Simulation summary

According to HSE06, the (10-10) face of trigonal TaWN in #157 (t_film = 13.5 Å) (remark: doubtful: it includes the strain energy of another functional's geometry) has a surface energy of 2.76 J m-2. According to PET-OMat-S (machine-learned potential), the (010) surface of TlCuTiTe3 in P21/m (7.8 Å film) has a surface energy of 0.25 J m-2. At the r2SCAN level, the (001) surface of CuSn2 in Pnma (11.7 Å film) shows a surface energy of 0.41 J m-2. At the SevenNet-l3i5 (machine-learned potential) level, the (101) face of tetragonal Co5BSi2 in #140 (t_film = 7.7 Å) shows a surface energy of 1.84 J m-2. At the HSE06 level, the (10-10) face of rhombohedral Ru2Ir2CuAl3 in #166 (t_film = 3.6 Å) (remark: doubtful: it includes the strain energy of another functional's geometry) shows a surface energy of 2.73 J m-2. According to r²SCAN+rVV10, the (010) surface of La6NO5 in C2/m (16.3 Å film) has a surface energy of 1.49 J m-2. At the HISS level, the (11-20) face of hexagonal ZrCuSn in #186 (t_film = 6.6 Å) (remark: doubtful: it includes the strain energy of another functional's geometry) shows a surface energy of 1.63 J m-2. According to PBEsol, the (11-20) surface of Ca2LuSbO6 in R-3 (8.6 Å film) has a surface energy of 1.26 J m-2. According to r²SCAN+rVV10, the (001) face of orthorhombic RuIr in #51 (t_film = 14.1 Å) (remark: doubtful: it includes the strain energy of another functional's geometry) has a surface energy of 3.31 J m-2. According to PBEsol, the (110) face of cubic SrAgBi in #216 (t_film = 7.5 Å) has a surface energy of 0.63 J m-2. According to PET-OMat-S (machine-learned potential), the (10-10) face of hexagonal La3FeGa3Ge2 in #189 (t_film = 6.2 Å) has a surface energy of 0.78 J m-2. According to HSE06, the (010) face of monoclinic CaHOAt in #12 (t_film = 6.2 Å) has a surface energy of 0.30 J m-2. According to PBEsol, the (11-20) face of rhombohedral V3Cr4 in #160 (t_film = 4.0 Å) has a surface energy of 3.25 J m-2. According to HSE12, the (010) face of triclinic BaSiTe3 in #2 (t_film = 7.7 Å) (remark: doubtful: it includes the strain energy of another functional's geometry) has a surface energy of 0.20 J m-2. At the rigid-ion Morse (force field) level, the (010) face of monoclinic Al2O3 in #14 (t_film = 6.0 Å) shows a surface energy of 1.93 J m-2. As measured, Al2O3 (phase not stated) has a mean surface energy of 0.9 J/m². According to PBEsol, the (11-20) face of rhombohedral PdAuBi6 in #148 (t_film = 3.5 Å) has a surface energy of 0.55 J m-2. At the HSE06 level, the (100) surface of MgAc2O4 in I4/mmm (7.9 Å film) shows a surface energy of 0.98 J m-2. According to r²SCAN+rVV10, the (100) face of perovskite CaPbO3 (t_film = 11.8 Å) has a surface energy of 1.31 J m-2. According to HSE06, the (100) face of orthorhombic Hf2WTiO8 in #35 (t_film = 10.0 Å) (remark: doubtful: it includes the strain energy of another functional's geometry) has a surface energy of 0.97 J m-2. According to HISS, the (101) face of tetragonal HfTi2Si2 in #127 (t_film = 10.5 Å) (remark: doubtful: it includes the strain energy of another functional's geometry) has a surface energy of 2.60 J m-2. At the vdW-DF-cx level, the (100) face of monoclinic Cr3Rh7 in #12 (t_film = 13.2 Å) (remark: not the ground state; doubtful: it includes the strain energy of another functional's geometry) shows a surface energy of 3.01 J m-2. According to r2SCAN, the (110) face of tetragonal ZrTaIr2 in #123 (t_film = 6.3 Å) has a surface energy of 2.34 J m-2. According to HSE06, the (110) face of tetragonal Ta2MoGa in #123 (t_film = 4.7 Å) (remark: doubtful: it includes the strain energy of another functional's geometry) has a surface energy of 2.16 J m-2. At the r2SCAN level, the (110) face of tetragonal WTiO4 in #109 (t_film = 11.9 Å) shows a surface energy of 1.03 J m-2.